Relaxed structures from a DFT study of Co on Ti's site at the top of the slip by 1/3[-12-10] on (10-10) in Ti (P63/mmc)

They can include metastable forms and reference structures, such as a clean host or a free molecule. Learned potentials proposed many of the starting structures, and made any amorphous part.

A guest at one site (CoTi143, net moment 2.5 μB), relaxed in r2SCAN with the slip held:
144
Lattice="5.8718 -9.2776 0 5.8718 9.2776 0 0.4404 0 23.0666" pbc="T T T"
Co 2.94 3.479 0.547
Ti 5.923 -5.799 0.739
Ti 5.82 3.479 0.739
Ti 5.871 -1.159 0.794
Ti 8.807 -1.202 0.777
Ti 2.935 -1.118 0.777
Ti 8.807 3.479 0.768
Ti 5.871 8.117 0.794
Ti 4.413 -3.488 1.636
Ti 7.384 -3.496 1.637
Ti 1.513 1.176 1.637
Ti 4.359 1.177 1.638
Ti 7.331 1.168 1.636
Ti 10.285 1.168 1.636
Ti 4.359 5.781 1.638
Ti 7.331 5.79 1.636
Ti 4.422 -5.799 3.298
Ti 7.406 -5.799 3.291
Ti 1.469 -1.161 3.308
Ti 4.402 -1.161 3.308
Ti 7.341 -1.158 3.308
Ti 10.274 -1.158 3.308
Ti 4.34 3.479 3.294
Ti 7.322 3.479 3.298
Ti 5.882 -8.108 4.186
Ti 2.936 -3.488 4.189
Ti 5.882 -3.489 4.186
Ti 8.807 -3.458 4.232
Ti 2.936 1.138 4.232
Ti 5.862 1.168 4.185
Ti 8.808 1.169 4.189
Ti 5.862 5.79 4.185
Ti 5.889 -5.799 5.827
Ti 2.936 -1.17 5.846
Ti 5.872 -1.16 5.828
Ti 8.808 -1.149 5.846
Ti 2.935 3.479 5.83
Ti 5.855 3.479 5.825
Ti 8.808 3.479 5.824
Ti 5.872 8.118 5.828
Ti 4.406 -3.484 6.758
Ti 7.338 -3.476 6.785
Ti 1.466 1.156 6.785
Ti 4.406 1.156 6.784
Ti 7.338 1.164 6.757
Ti 10.278 1.165 6.758
Ti 4.406 5.802 6.784
Ti 7.338 5.794 6.757
Ti 4.407 -5.799 8.332
Ti 7.342 -5.799 8.337
Ti 1.465 -1.166 8.339
Ti 4.407 -1.167 8.338
Ti 7.337 -1.153 8.339
Ti 10.278 -1.152 8.338
Ti 4.401 3.479 8.334
Ti 7.337 3.479 8.328
Ti 5.871 -8.116 9.386
Ti 2.934 -3.484 9.377
Ti 5.871 -3.481 9.386
Ti 8.81 -3.476 9.389
Ti 2.938 1.156 9.389
Ti 5.873 1.162 9.385
Ti 8.806 1.165 9.377
Ti 5.873 5.796 9.385
Ti 4.845 -5.799 11.006
Ti 7.783 -5.799 11.011
Ti 1.908 -1.163 11.007
Ti 4.844 -1.161 11.007
Ti 7.78 -1.156 11.007
Ti 10.716 -1.158 11.007
Ti 4.842 3.479 11.007
Ti 7.778 3.479 11.001
Ti 3.377 -3.481 12.049
Ti 9.249 1.162 12.049
Ti 6.314 -8.118 12.054
Ti 6.314 -3.479 12.054
Ti 9.248 -3.479 12.055
Ti 3.376 1.16 12.055
Ti 6.31 1.16 12.053
Ti 6.31 5.798 12.053
Ti 6.312 -5.799 13.624
Ti 3.376 -1.161 13.621
Ti 6.312 -1.159 13.622
Ti 9.248 -1.159 13.621
Ti 3.377 3.479 13.627
Ti 6.312 3.479 13.622
Ti 9.248 3.479 13.623
Ti 6.312 8.117 13.622
Ti 4.845 -3.479 14.553
Ti 7.78 -3.48 14.556
Ti 1.908 1.161 14.556
Ti 4.844 1.161 14.556
Ti 7.779 1.16 14.553
Ti 10.717 1.16 14.553
Ti 4.844 5.797 14.556
Ti 7.779 5.799 14.553
Ti 4.847 -5.799 16.195
Ti 7.777 -5.799 16.199
Ti 1.91 -1.159 16.192
Ti 4.842 -1.159 16.192
Ti 7.782 -1.16 16.192
Ti 10.714 -1.16 16.192
Ti 4.848 3.479 16.198
Ti 7.777 3.479 16.195
Ti 6.313 -8.121 17.085
Ti 3.376 -3.481 17.079
Ti 6.313 -3.476 17.085
Ti 9.248 -3.488 17.085
Ti 3.376 1.168 17.085
Ti 6.311 1.156 17.085
Ti 9.248 1.162 17.079
Ti 6.311 5.802 17.085
Ti 3.376 -1.16 18.742
Ti 9.248 -1.16 18.742
Ti 6.313 -5.799 18.761
Ti 6.312 -1.16 18.769
Ti 3.377 3.479 18.784
Ti 6.311 3.479 18.76
Ti 9.248 3.479 18.76
Ti 6.312 8.118 18.769
Ti 4.841 -3.477 19.622
Ti 7.787 -3.484 19.628
Ti 1.916 1.165 19.628
Ti 4.837 1.165 19.627
Ti 7.783 1.158 19.622
Ti 10.713 1.158 19.622
Ti 4.837 5.794 19.627
Ti 7.783 5.8 19.622
Ti 4.842 -5.799 21.317
Ti 7.752 -5.799 21.343
Ti 7.797 -1.177 21.303
Ti 10.699 -1.178 21.303
Ti 1.926 -1.142 21.303
Ti 4.827 -1.142 21.303
Ti 4.873 3.479 21.341
Ti 7.783 3.479 21.316
Ti 6.291 -8.141 22.148
Ti 6.291 -3.456 22.148
Ti 6.333 1.137 22.148
Ti 6.333 5.821 22.148
Ti 3.376 -3.468 22.155
Ti 9.248 -3.538 22.207
Ti 9.248 1.148 22.155
Ti 3.377 1.219 22.207

A guest at one site (CoTi143, net moment 2.4 μB), relaxed in r2SCAN with the slip held:
144
Lattice="5.8718 -9.2776 0 5.8718 9.2776 0 0.4404 0 23.0666" pbc="T T T"
Ti 5.871 -5.8 0.787
Ti 2.937 -1.158 0.785
Ti 5.873 -1.161 0.79
Ti 8.806 -1.163 0.783
Ti 2.937 3.478 0.785
Ti 5.873 3.48 0.79
Ti 8.806 3.482 0.783
Ti 5.871 8.119 0.787
Ti 4.401 -3.474 1.658
Ti 7.341 -3.477 1.656
Ti 1.473 1.16 1.65
Ti 4.41 1.16 1.655
Ti 7.342 1.16 1.66
Ti 10.265 1.16 1.651
Ti 4.401 5.794 1.658
Ti 7.341 5.796 1.656
Ti 4.395 -5.794 3.325
Ti 7.34 -5.791 3.324
Ti 1.468 -1.167 3.324
Ti 4.408 -1.152 3.339
Ti 7.345 -1.154 3.342
Ti 10.267 -1.165 3.325
Ti 4.408 3.472 3.339
Ti 7.345 3.474 3.342
Ti 5.888 -8.118 4.169
Ti 2.94 -3.456 4.229
Ti 5.865 -3.487 4.215
Ti 8.812 -3.502 4.229
Ti 2.906 1.16 4.2
Ti 5.863 1.16 4.234
Ti 8.836 1.16 4.242
Ti 5.865 5.807 4.215
Ti 5.885 -5.866 5.872
Ti 5.867 -1.165 5.858
Ti 8.817 -1.168 5.853
Ti 2.919 -1.094 5.918
Ti 2.919 3.413 5.918
Ti 5.867 3.484 5.858
Ti 8.817 3.487 5.853
Ti 5.885 8.185 5.872
Co 1.416 1.16 6.37
Ti 4.414 -3.463 6.77
Ti 7.324 -3.518 6.753
Ti 4.446 1.16 6.83
Ti 7.345 1.16 6.783
Ti 4.414 5.783 6.77
Ti 7.324 5.838 6.753
Ti 10.292 1.16 6.86
Ti 7.318 -5.803 8.256
Ti 1.446 -1.155 8.256
Ti 7.348 -1.151 8.309
Ti 7.348 3.47 8.309
Ti 4.376 -5.752 8.376
Ti 4.445 -1.16 8.43
Ti 10.248 -1.206 8.376
Ti 4.445 3.48 8.43
Ti 2.842 1.16 9.122
Ti 5.885 -8.118 9.326
Ti 8.777 -3.511 9.308
Ti 2.905 -3.447 9.308
Ti 5.915 -3.48 9.449
Ti 8.83 1.16 9.376
Ti 5.915 5.799 9.449
Ti 5.906 1.16 9.481
Ti 7.753 -5.857 10.86
Ti 7.753 -1.185 10.944
Ti 1.882 -1.101 10.86
Ti 7.753 3.504 10.944
Ti 4.846 -5.804 11.043
Ti 10.718 -1.154 11.043
Ti 4.896 -1.16 11.115
Ti 4.896 3.479 11.115
Ti 3.388 1.16 11.929
Ti 6.309 -8.118 12.03
Ti 3.355 -3.464 11.997
Ti 9.227 -3.494 11.997
Ti 6.331 -3.501 12.089
Ti 6.347 1.16 12.118
Ti 9.21 1.16 12.053
Ti 6.331 5.82 12.089
Ti 6.322 -5.811 13.616
Ti 6.339 -1.165 13.65
Ti 9.232 -1.172 13.602
Ti 3.356 -1.142 13.589
Ti 3.356 3.462 13.589
Ti 6.339 3.484 13.65
Ti 9.232 3.492 13.602
Ti 6.322 8.131 13.616
Ti 4.839 -3.472 14.527
Ti 1.915 1.16 14.524
Ti 4.839 1.16 14.525
Ti 10.709 1.16 14.529
Ti 4.839 5.791 14.527
Ti 7.785 -3.489 14.556
Ti 7.789 1.16 14.583
Ti 7.785 5.808 14.556
Ti 4.839 -5.797 16.171
Ti 7.784 -5.807 16.184
Ti 1.912 -1.151 16.184
Ti 4.838 -1.158 16.176
Ti 7.788 -1.166 16.201
Ti 10.711 -1.161 16.171
Ti 4.838 3.477 16.176
Ti 7.788 3.486 16.201
Ti 6.309 -8.118 17.064
Ti 3.38 -3.476 17.08
Ti 6.308 -3.481 17.069
Ti 9.252 -3.483 17.08
Ti 3.379 1.16 17.073
Ti 6.308 1.16 17.072
Ti 9.253 1.16 17.088
Ti 6.308 5.8 17.069
Ti 6.31 -5.8 18.744
Ti 3.377 -1.157 18.75
Ti 6.31 -1.161 18.748
Ti 3.377 3.476 18.75
Ti 6.31 3.48 18.748
Ti 6.31 8.119 18.744
Ti 9.252 -1.163 18.753
Ti 9.252 3.482 18.753
Ti 4.845 -3.477 19.624
Ti 7.779 -3.48 19.619
Ti 1.907 1.16 19.617
Ti 4.846 1.16 19.622
Ti 7.78 1.16 19.62
Ti 10.717 1.16 19.624
Ti 4.845 5.797 19.624
Ti 7.779 5.799 19.619
Ti 4.846 -5.798 21.306
Ti 7.779 -5.799 21.304
Ti 1.907 -1.159 21.304
Ti 4.844 -1.159 21.307
Ti 7.779 -1.161 21.303
Ti 10.718 -1.16 21.306
Ti 4.844 3.478 21.307
Ti 7.779 3.48 21.303
Ti 6.313 -8.118 22.168
Ti 3.376 -3.478 22.168
Ti 6.312 -3.478 22.172
Ti 9.248 -3.48 22.168
Ti 3.376 1.16 22.166
Ti 6.313 1.16 22.174
Ti 9.247 1.16 22.169
Ti 6.312 5.798 22.172

A guest at one site (CoTi143, net moment 3.3 μB), relaxed in r2SCAN with the slip held:
144
Lattice="5.8718 -9.2776 0 5.8718 9.2776 0 0.4404 0 23.0666" pbc="T T T"
Ti 5.874 -5.796 0.765
Ti 2.934 -1.161 0.768
Ti 5.872 -1.156 0.777
Ti 8.808 -1.158 0.773
Ti 2.935 3.48 0.768
Ti 5.872 3.475 0.777
Ti 8.808 3.477 0.774
Ti 5.874 8.114 0.766
Ti 4.405 -3.479 1.647
Ti 7.339 -3.469 1.64
Ti 1.465 1.16 1.645
Ti 4.4 1.16 1.636
Ti 10.279 1.16 1.641
Ti 4.404 5.799 1.647
Ti 7.339 5.788 1.64
Ti 7.344 1.16 1.661
Ti 4.406 -5.808 3.309
Ti 7.337 -5.785 3.299
Ti 1.465 -1.173 3.298
Ti 4.402 -1.151 3.31
Ti 7.342 -1.161 3.338
Ti 10.277 -1.15 3.309
Ti 4.403 3.471 3.309
Ti 7.342 3.48 3.339
Ti 5.89 -8.118 4.214
Ti 2.949 -3.494 4.205
Ti 5.856 -3.47 4.212
Ti 8.821 -3.464 4.205
Ti 2.916 1.16 4.199
Ti 5.869 1.159 4.21
Ti 8.816 1.16 4.232
Ti 5.856 5.789 4.211
Ti 5.874 -5.802 5.834
Ti 2.917 -1.177 5.814
Ti 2.918 3.497 5.815
Ti 5.872 8.121 5.833
Ti 5.865 -1.153 5.865
Ti 8.83 -1.153 5.875
Ti 5.866 3.472 5.863
Ti 8.833 3.472 5.874
Ti 7.331 -3.453 6.744
Ti 4.36 1.16 6.732
Ti 7.33 5.77 6.742
Ti 4.41 -3.42 6.836
Ti 1.52 1.158 6.828
Ti 7.308 1.16 6.792
Ti 10.303 1.159 6.803
Ti 4.412 5.742 6.835
Ti 4.471 -5.789 8.342
Ti 7.383 -5.743 8.252
Ti 1.505 -1.221 8.25
Ti 10.339 -1.169 8.344
Ti 7.33 -1.128 8.335
Ti 7.334 3.447 8.335
Ti 4.3 -0.997 8.457
Ti 4.31 3.321 8.455
Ti 2.948 -3.466 9.329
Ti 8.819 -3.491 9.327
Ti 5.916 -3.418 9.403
Ti 8.857 1.161 9.384
Ti 5.917 5.738 9.407
Ti 5.956 -8.118 9.463
Co 2.676 1.158 9.465
Ti 5.886 1.159 9.545
Ti 7.744 -5.866 10.877
Ti 1.873 -1.091 10.874
Ti 4.824 -5.799 10.999
Ti 7.765 -1.184 10.976
Ti 10.698 -1.162 11.002
Ti 7.763 3.506 10.975
Ti 4.916 -1.182 11.098
Ti 4.915 3.501 11.1
Ti 3.448 1.159 11.8
Ti 3.335 -3.459 12.028
Ti 9.207 -3.499 12.027
Ti 6.312 -8.118 12.07
Ti 6.309 -3.509 12.062
Ti 6.338 1.16 12.125
Ti 9.239 1.159 12.054
Ti 6.31 5.828 12.065
Ti 6.309 -5.793 13.61
Ti 6.34 -1.175 13.646
Ti 9.246 -1.173 13.597
Ti 3.352 -1.115 13.556
Ti 3.352 3.434 13.555
Ti 6.34 3.493 13.647
Ti 9.246 3.492 13.595
Ti 6.311 8.113 13.612
Ti 4.822 -3.459 14.522
Ti 1.909 1.161 14.504
Ti 4.85 1.159 14.516
Ti 10.719 1.16 14.539
Ti 4.822 5.778 14.522
Ti 7.79 -3.492 14.551
Ti 7.795 1.159 14.569
Ti 7.79 5.811 14.552
Ti 4.839 -5.794 16.166
Ti 7.787 -5.811 16.167
Ti 4.835 -1.157 16.17
Ti 7.787 -1.166 16.191
Ti 10.711 -1.165 16.166
Ti 1.916 -1.147 16.167
Ti 4.835 3.476 16.169
Ti 7.788 3.485 16.191
Ti 6.313 -8.118 17.061
Ti 3.375 -3.477 17.077
Ti 6.308 -3.48 17.053
Ti 9.246 -3.481 17.077
Ti 3.382 1.16 17.057
Ti 6.309 1.16 17.063
Ti 9.255 1.16 17.079
Ti 6.308 5.8 17.053
Ti 6.31 -5.797 18.733
Ti 3.375 -1.154 18.738
Ti 6.31 -1.161 18.736
Ti 9.253 -1.161 18.746
Ti 3.375 3.473 18.737
Ti 6.31 3.481 18.736
Ti 9.253 3.48 18.745
Ti 6.311 8.116 18.733
Ti 4.843 -3.475 19.612
Ti 7.78 -3.478 19.608
Ti 1.906 1.16 19.606
Ti 4.846 1.16 19.61
Ti 7.779 1.16 19.611
Ti 10.72 1.16 19.613
Ti 4.843 5.796 19.612
Ti 7.78 5.797 19.608
Ti 4.846 -5.799 21.292
Ti 7.779 -5.797 21.288
Ti 1.907 -1.162 21.288
Ti 4.844 -1.157 21.293
Ti 7.779 -1.161 21.293
Ti 10.718 -1.16 21.292
Ti 4.844 3.476 21.293
Ti 7.779 3.48 21.293
Ti 6.314 -8.118 22.157
Ti 3.377 -3.481 22.157
Ti 6.31 -3.475 22.157
Ti 9.249 -3.477 22.156
Ti 3.373 1.16 22.154
Ti 6.316 1.16 22.16
Ti 9.246 1.16 22.158
Ti 6.31 5.795 22.157

A guest at one site (CoTi143, net moment 2.6 μB), relaxed in r2SCAN with the slip held:
144
Lattice="5.8718 -9.2776 0 5.8718 9.2776 0 0.4404 0 23.0666" pbc="T T T"
Ti 5.862 -5.799 0.783
Ti 2.934 -1.155 0.786
Ti 5.878 -1.164 0.782
Ti 8.806 -1.165 0.786
Ti 2.943 3.479 0.783
Ti 5.866 3.479 0.795
Ti 8.808 3.479 0.788
Ti 5.878 8.122 0.781
Ti 4.398 -3.469 1.66
Ti 7.341 -3.487 1.659
Ti 10.27 1.15 1.661
Ti 1.47 1.167 1.659
Ti 4.41 1.155 1.664
Ti 7.338 1.167 1.656
Ti 4.41 5.803 1.664
Ti 7.338 5.791 1.656
Ti 4.403 -5.798 3.314
Ti 7.332 -5.799 3.344
Ti 1.472 -1.187 3.313
Ti 7.344 -1.132 3.313
Ti 4.385 3.479 3.328
Ti 7.34 3.479 3.349
Ti 4.413 -1.152 3.352
Ti 10.285 -1.168 3.352
Ti 5.893 -8.126 4.201
Ti 2.951 -3.477 4.232
Ti 5.893 -3.471 4.201
Ti 8.783 -3.478 4.211
Ti 2.911 1.159 4.211
Ti 5.861 1.186 4.243
Ti 8.823 1.157 4.232
Ti 5.86 5.772 4.244
Ti 5.792 -5.798 5.798
Ti 2.988 3.48 5.841
Ti 5.922 8.163 5.85
Ti 5.923 -1.205 5.85
Ti 8.8 -1.218 5.869
Ti 2.928 -1.102 5.868
Ti 8.774 3.479 5.873
Ti 5.847 3.479 5.97
Ti 4.379 -3.466 6.767
Ti 4.437 1.139 6.791
Ti 7.353 1.121 6.762
Ti 10.251 1.147 6.768
Ti 4.438 5.819 6.792
Ti 7.353 5.838 6.762
Ti 7.319 -3.692 6.931
Ti 1.448 1.372 6.929
Ti 4.579 -5.798 8.309
Ti 7.412 -1.193 8.312
Ti 1.54 -1.126 8.312
Ti 7.381 3.479 8.342
Co 7.142 -5.8 8.413
Ti 4.511 -1.191 8.355
Ti 10.384 -1.129 8.355
Ti 4.026 3.479 8.388
Ti 8.815 -3.367 9.311
Ti 2.943 1.047 9.311
Ti 5.893 -8.099 9.43
Ti 2.957 -3.53 9.389
Ti 5.893 -3.496 9.431
Ti 8.829 1.21 9.389
Ti 5.822 1.274 9.357
Ti 5.823 5.685 9.357
Ti 7.725 -5.798 10.798
Ti 4.836 -5.799 10.99
Ti 1.892 -1.161 10.986
Ti 7.764 -1.159 10.986
Ti 10.715 -1.185 11.006
Ti 4.843 -1.135 11.006
Ti 7.804 3.479 11.035
Ti 4.918 3.479 11.064
Ti 9.219 -3.524 11.979
Ti 3.348 1.205 11.979
Ti 6.332 1.164 12.035
Ti 6.332 5.794 12.035
Ti 6.31 -8.115 12.071
Ti 3.387 -3.467 12.056
Ti 6.31 -3.483 12.071
Ti 9.259 1.149 12.056
Ti 6.323 -5.799 13.601
Ti 6.312 -1.15 13.606
Ti 9.244 -1.182 13.59
Ti 3.372 -1.137 13.59
Ti 3.341 3.479 13.606
Ti 6.328 3.479 13.638
Ti 9.264 3.479 13.626
Ti 6.312 8.108 13.605
Ti 7.776 -3.475 14.543
Ti 1.904 1.155 14.543
Ti 4.841 1.174 14.518
Ti 7.788 1.161 14.549
Ti 4.841 5.785 14.518
Ti 7.787 5.798 14.549
Ti 4.845 -3.473 14.553
Ti 10.717 1.153 14.553
Ti 4.851 -5.799 16.185
Ti 7.776 -5.799 16.18
Ti 1.91 -1.16 16.18
Ti 7.782 -1.16 16.18
Ti 10.712 -1.17 16.171
Ti 4.841 -1.15 16.172
Ti 4.837 3.479 16.179
Ti 7.787 3.479 16.192
Ti 6.312 -8.122 17.078
Ti 3.379 -3.478 17.08
Ti 6.312 -3.474 17.078
Ti 9.248 -3.48 17.07
Ti 3.376 1.161 17.071
Ti 6.31 1.163 17.064
Ti 9.251 1.159 17.08
Ti 6.31 5.796 17.064
Ti 6.311 -5.799 18.748
Ti 3.376 -1.157 18.745
Ti 6.312 -1.156 18.744
Ti 9.248 -1.163 18.745
Ti 3.375 3.479 18.746
Ti 6.311 3.479 18.747
Ti 6.312 8.114 18.744
Ti 9.251 3.479 18.753
Ti 4.844 -3.476 19.624
Ti 7.78 -3.479 19.621
Ti 1.908 1.161 19.621
Ti 4.844 1.16 19.619
Ti 7.78 1.161 19.62
Ti 10.716 1.157 19.624
Ti 4.844 5.799 19.619
Ti 7.779 5.797 19.62
Ti 4.845 -5.799 21.302
Ti 7.78 -5.799 21.308
Ti 1.908 -1.163 21.3
Ti 4.845 -1.158 21.305
Ti 7.78 -1.157 21.3
Ti 10.717 -1.162 21.305
Ti 4.842 3.479 21.301
Ti 7.779 3.479 21.307
Ti 6.313 -8.119 22.17
Ti 3.377 -3.478 22.171
Ti 6.313 -3.478 22.17
Ti 9.248 -3.478 22.17
Ti 3.376 1.159 22.17
Ti 6.31 1.163 22.172
Ti 9.249 1.16 22.171
Ti 6.31 5.796 22.172

A guest at one site (CoTi143, net moment 0.6 μB), relaxed in r2SCAN with the slip held:
144
Lattice="5.8718 -9.2776 0 5.8718 9.2776 0 0.4404 0 23.0666" pbc="T T T"
Ti 5.871 -5.804 0.798
Ti 2.938 -1.158 0.792
Ti 5.875 -1.166 0.787
Ti 8.803 -1.166 0.782
Ti 2.938 3.478 0.792
Ti 5.875 3.486 0.787
Ti 8.803 3.485 0.782
Ti 5.871 8.124 0.798
Ti 1.475 1.16 1.644
Ti 4.403 -3.481 1.653
Ti 7.342 -3.479 1.667
Ti 4.42 1.16 1.656
Ti 7.34 1.16 1.657
Ti 10.252 1.16 1.657
Ti 4.403 5.8 1.653
Ti 7.342 5.798 1.667
Ti 4.388 -5.787 3.332
Ti 7.342 -5.796 3.336
Ti 1.47 -1.162 3.336
Ti 4.412 -1.17 3.327
Ti 10.26 -1.171 3.332
Ti 7.345 -1.142 3.338
Ti 4.412 3.489 3.327
Ti 7.345 3.461 3.338
Ti 5.87 -8.118 4.158
Ti 2.928 -3.478 4.229
Ti 5.881 -3.479 4.217
Ti 8.8 -3.48 4.229
Ti 2.935 1.16 4.185
Ti 5.855 1.16 4.243
Ti 5.881 5.798 4.217
Ti 8.825 1.16 4.258
Ti 5.853 -5.823 5.843
Ti 5.853 8.143 5.843
Ti 2.975 -1.161 5.876
Ti 5.874 -1.154 5.871
Ti 8.786 -1.147 5.889
Ti 2.975 3.481 5.876
Ti 5.874 3.473 5.871
Ti 8.786 3.466 5.889
Co 1.46 1.16 6.069
Ti 7.322 -3.615 6.82
Ti 4.423 -3.496 6.756
Ti 7.314 1.16 6.801
Ti 4.423 5.816 6.756
Ti 7.322 5.935 6.82
Ti 4.329 1.16 6.883
Ti 10.381 1.16 6.889
Ti 7.309 -6.234 8.107
Ti 1.437 -0.725 8.107
Ti 7.335 -1.22 8.307
Ti 7.335 3.539 8.307
Ti 4.428 -5.77 8.405
Ti 4.415 -1.194 8.386
Ti 10.3 -1.188 8.405
Ti 4.415 3.513 8.386
Ti 2.915 -3.46 9.282
Ti 8.786 -3.498 9.282
Ti 8.782 1.16 9.301
Ti 3.009 1.16 9.389
Ti 5.905 1.16 9.431
Ti 5.772 -8.118 9.498
Ti 5.902 -3.508 9.458
Ti 5.902 5.828 9.458
Ti 7.743 -5.825 10.848
Ti 1.871 -1.134 10.848
Ti 7.757 -1.172 10.943
Ti 7.757 3.492 10.943
Ti 4.866 -5.813 11.103
Ti 4.884 -1.169 11.079
Ti 10.737 -1.145 11.103
Ti 4.884 3.488 11.079
Ti 3.356 -3.451 11.967
Ti 9.228 -3.507 11.967
Ti 9.224 1.16 12.004
Ti 6.343 -8.118 12.101
Ti 6.336 -3.493 12.089
Ti 3.355 1.16 12.054
Ti 6.321 1.16 12.086
Ti 6.336 5.813 12.089
Ti 6.344 -5.804 13.644
Ti 3.352 -1.166 13.611
Ti 6.322 -1.159 13.64
Ti 9.231 -1.168 13.598
Ti 3.352 3.486 13.611
Ti 6.322 3.478 13.64
Ti 9.231 3.488 13.598
Ti 6.344 8.123 13.644
Ti 4.841 -3.482 14.527
Ti 4.836 1.16 14.546
Ti 10.708 1.16 14.529
Ti 4.841 5.802 14.527
Ti 7.783 -3.474 14.56
Ti 1.919 1.16 14.581
Ti 7.787 1.16 14.559
Ti 7.783 5.793 14.56
Ti 4.839 -5.798 16.178
Ti 7.787 -5.796 16.204
Ti 1.915 -1.162 16.204
Ti 4.838 -1.164 16.181
Ti 7.785 -1.159 16.197
Ti 10.711 -1.16 16.178
Ti 4.838 3.483 16.181
Ti 7.785 3.479 16.197
Ti 6.306 -8.118 17.075
Ti 3.38 -3.48 17.083
Ti 6.309 -3.48 17.074
Ti 9.252 -3.478 17.083
Ti 3.382 1.16 17.095
Ti 6.308 1.16 17.072
Ti 9.251 1.16 17.084
Ti 6.309 5.799 17.074
Ti 6.309 -5.799 18.753
Ti 3.38 -1.162 18.76
Ti 6.31 -1.16 18.75
Ti 9.25 -1.161 18.755
Ti 3.38 3.481 18.76
Ti 6.31 3.479 18.75
Ti 9.25 3.48 18.755
Ti 6.309 8.119 18.753
Ti 4.846 -3.48 19.627
Ti 7.778 -3.481 19.623
Ti 1.908 1.16 19.623
Ti 4.847 1.16 19.631
Ti 7.779 1.16 19.621
Ti 10.714 1.16 19.629
Ti 4.846 5.799 19.627
Ti 7.778 5.801 19.623
Ti 4.844 -5.796 21.311
Ti 7.779 -5.801 21.311
Ti 1.907 -1.157 21.311
Ti 4.847 -1.163 21.311
Ti 7.779 -1.16 21.304
Ti 10.716 -1.162 21.311
Ti 4.847 3.482 21.311
Ti 7.779 3.48 21.304
Ti 6.309 -8.118 22.17
Ti 3.373 -3.477 22.171
Ti 6.315 -3.482 22.177
Ti 9.245 -3.482 22.171
Ti 3.38 1.16 22.169
Ti 6.313 1.16 22.175
Ti 9.247 1.16 22.171
Ti 6.315 5.801 22.177
